V_O with 2 N substituted for 2 adjacent O near the amorphous SiO2/amorphous InGaZnO4 interface (model 2), depth in a-InGaZnO4 = 1.2 Å, relative to interface 1 by HSE06 (remark: one site in one model; this method missed its lab check) -> isotropic N-14 hyperfine coupling of the atom with the most spin (charge state +2) 15.8 MHz